Simulation summary

compound; system; theory; remark; energy of vacancy formation (uncorrected, N2 reservoir at 0 K) [eV]
wurtzite-phase Al0.67Sc0.33N(0001) layer between two molybdenum (110) contacts held at the same potential; 8 cation planes thick, ordered alloy with zigzag chains of the rarer cation, bcc Mo strained to fit the film, abrupt single-domain model, polarized from bottom to top, with one N vacancy in the layer of cation plane 3 from the bottom, one per 83 Å², neutral cell; LDA on r2SCAN+rVV10 geometries; not checked against measurements; 4.67